We ran r2SCAN+rVV10 on a surface Ta atom (bonded to 5 N, and to N of the adsorbate; 0.6 Å below the adsorbate-free surface's top heavy atom) beside intact adsorbed pyrrole on bare cubic TaN(100), distorted (coverage 0.65 per nm²) (remark: the thin slab distorts; the surface is metastable, as it has a lower form) and found that its shortest bond length Ta-N is 2.20 Å, its longest bond length Ta-N is 2.29 Å and its bond length Ta-N (to the adsorbate) is 2.27 Å.